First-principles data

We ran r2SCAN on a ScRu/O-terminated diamond(001) stack and found that its interface energy per unit area is -5.79 J/m².

When TiSi on β-Ga2O3(001) is calculated with r2SCAN, the interface energy per unit area is -3.13 J/m².

When an ErSi/AlGaSb2(110) stack is calculated with r2SCAN, the interface energy per unit area is 0.29 J/m².

We ran r2SCAN on a Ni3Sb/β-Ga2O3(001) stack and found that its interface energy per unit area is 1.64 J/m².

We ran r2SCAN on a ScGa/InP(110) stack and found that its interface energy per unit area is -0.90 J/m².

When a Hf2Au/3C-SiC(001) stack is calculated with r2SCAN, the interface energy per unit area is 1.36 J/m².

We ran r2SCAN on a Zr2Pd/AlN(0001) stack and found that its interface energy per unit area is 1.58 J/m².

When a ZrNi2Si2/AlN(0001) stack is calculated with r2SCAN, the interface energy per unit area is 2.11 J/m².

We ran r2SCAN on a ScCu2Ga/4H-SiC(0001) stack and found that its interface energy per unit area is 1.11 J/m².

When a LaRh3/ZnO(10-10) stack is calculated with r2SCAN, the interface energy per unit area is -1.00 J/m².

We ran r2SCAN on a Cr/3C-SiC(110) stack and found that its interface energy per unit area is 2.88 J/m².

We ran r2SCAN on an IrGa/CdTe(110) stack and found that its interface energy per unit area is 0.71 J/m².